{"compound": "α-cristobalite SiO2(101) with 4.9 single Si-OH groups per nm²", "system": "reaction O-Hf(C5H5)(NMe2)2* + O3 → O-Hf(NMe2)2(C5H5O3)* (oxidant's insertion; following O-H* + HfCp(NMe2)3 → O-Hf(C5H5)(NMe2)2* + HNMe2; the grafted Hf is bonded to one O of the surface), cell cross-section 1.63 nm² parallel to the surface", "method": "r2SCAN+rVV10", "Bader charge of the reacting Hf atom at the transition state [e]": 2.39}
{"compound": "amorphous HfO2 with 6.7 OH/nm²", "system": "reaction MoCl5 → MoCl4* + Cl* at a full inhibitor layer of (dimethylamino)trimethylsilane (bound by SiMe3(NMe2) + H* → SiC3H9* + C2H7N; 2.5 per nm²), cell footprint 1.19 nm²", "method": "r2SCAN+rVV10", "remark": "one patch of a glass that a learned potential made", "Bader charge of the reacting Hf atom at the transition state [e]": 2.70, "Bader charge of the reacting O atom at the transition state [e]": -1.18, "Bader charge of the reacting Mo atom at the transition state [e]": 2.15, "Bader charge of the reacting Cl atom at the transition state [e]": -0.71}